DFT results

Calculations on LaPd3Zn2 (#191) with r2SCAN meta-GGA yield a Pd quadrupolar coupling constant C_Q (absolute value) of 151 MHz, a highest NQR transition frequency for Pd of 44.8 MHz, a main component V_zz of the EFG tensor at Zn of -6.09 ×10²¹ V/m², a η_Q(Zn) of 0.00, a Zn quadrupolar coupling constant C_Q (absolute value) of 18.0 MHz and a highest NQR transition frequency for Zn of 5.39 MHz. With r2SCAN meta-GGA, we obtain for PtGaSb (#216) a Re ε_r at 633 nm wavelength of 7.5 and an optical dielectric constant (imaginary part, 633 nm) of 15. Calculations on V2CSe2 (#166) with r2SCAN+rVV10 yield a largest local spin moment inside an integration sphere of 0.21 Bohr magnetons. Calculations on CaEuP2O7 (#2) with r2SCAN meta-GGA yield a net magnetization of 0.64 μB per atom.